DFT results

With PBE0-D3(BJ) on r²SCAN+rVV10 geometries, we obtain for the reaction Si-CH3 + HF → Si-F + CH4 of one molecule with one Si-CH3 bond in Si40C44H60 model of a-SiC:H at 42 at% H (for cleavage of one typical Si–C bond of length 1.88 Å, Si center bound to 4 C, departing C bound to 3 H and 1 Si, angles at C of 106°, 108° and 120° to the bond) (remark: the same calculation in r2SCAN+rVV10 missed its lab check on reaction energies; the glass is a bond-switching model) a ΔE_r (free gas + empty glass → reacted glass + free gaseous byproduct, < 0 if favorable) of -1.51 eV.